Calculated properties

Calculations on the reaction Si-CH3 + H2S → Si-SH + CH4 of one molecule with one Si-CH3 bond in OSG (SiCOH) with one methyl group per Si atom (modeled as Si₂₂C₂₂O₃₃H₆₆) (at one 1.84 Å bond picked as typical, with the attacked Si bonded to O at 1.62, O at 1.63, O at 1.63 and C at 1.84 Å, and the leaving C to 3 H and 1 Si at angles of 111°, 111° and 111° to the bond, with the molecule beside it, before it reacts) with r2SCAN+rVV10 (remark: the glass is a bond-switching model) yield a d(Si–C) between the attacked and leaving atoms of 1.84 Å, a distance between the attacked Si and the S of the molecule of 4.57 Å, a separation of the migrating hydrogen from the molecule-derived sulfur of 1.35 Å and a distance of the transferred hydrogen atom from the leaving carbon atom of 4.41 Å.
Calculations on the reaction Si-C + H2S → Si-SH + H-C of one molecule with one Si-C bond in CH₂-bridged OSG (SiCOH) with CH₂ at 25% of the bridging sites (modeled as Si₃₂C₁₆O₄₈H₃₂) (at one 1.9 Å bond picked for a low product, with the attacked Si bonded to 1 O and 3 C, and the leaving C to 2 H and 2 Si at angles of 108°, 109° and 117° to the bond, in the product) with r2SCAN+rVV10 (remark: the glass is a bond-switching model) yield a d(Si–C) between the attacked and leaving atoms of 3.70 Å, a distance between the attacked Si and the S of the molecule of 2.13 Å, a separation of the migrating hydrogen from the molecule-derived sulfur of 3.31 Å and a distance of the transferred hydrogen atom from the leaving carbon atom of 1.09 Å.